DFT results

## NpLa3O7 (P-1)
r2SCAN+U results
calculated min. direct gap: 1.79 eV
calculated fundamental gap including spin–orbit effects: 1.67 eV

## C4H4CuN2O4Re (P21/c)
HSE06 hybrid DFT results
calculated min. direct gap: 2.30 eV
calculated fundamental gap including spin–orbit effects: 2.28 eV
calculated smallest direct gap including spin–orbit coupling (SOC): 2.28 eV

## Ag2CaSiS4 (I222)
HSE06 hybrid DFT results
calculated min. direct gap: 2.04 eV
calculated fundamental gap including spin–orbit effects: 1.46 eV

## NpBiNa2Se4 (P2/m)
r2SCAN+rVV10 results
calculated min. direct gap: 0.76 eV
calculated fundamental gap including spin–orbit effects: 0.16 eV

## Na2ZrSi4O11 (C2/c)
HSE06 hybrid DFT results
calculated min. direct gap: 6.51 eV
calculated fundamental gap including spin–orbit effects: 6.42 eV

## KVBr2F4 (C2/m)
r2SCAN+rVV10 results
calculated min. direct gap: 1.04 eV

## InTeI (P21/c)
HSE06 hybrid DFT results
calculated min. direct gap: 2.41 eV
calculated fundamental gap including spin–orbit effects: 2.10 eV
calculated smallest direct gap including spin–orbit coupling (SOC): 2.10 eV

## C16H12Cl4CuN2O5 (P-1)
r2SCAN+rVV10 results
calculated min. direct gap: 1.80 eV

## Zr4YLa3O14 (R-3m)
GW (G0W0 from r2SCAN) results
calculated min. direct gap: 5.76 eV
quasiparticle weight at the valence band maximum: 0.77
spectral weight of the quasiparticle peak at the CBM: 0.82
calculated fundamental gap including spin–orbit effects: 5.73 eV
calculated smallest direct gap including spin–orbit coupling (SOC): 5.73 eV

## CoLiNa3TeO6 (C2)
HSE06 hybrid DFT results
calculated min. direct gap: 3.48 eV
calculated fundamental gap including spin–orbit effects: 3.43 eV

## Ba2TiTaO6 (Immm)
r2SCAN+U results
calculated min. direct gap: 0.71 eV
calculated fundamental gap including spin–orbit effects: 0.53 eV

## Tc2Eu2O7 pyrochlore
HSE06 hybrid DFT results
calculated min. direct gap: 0.91 eV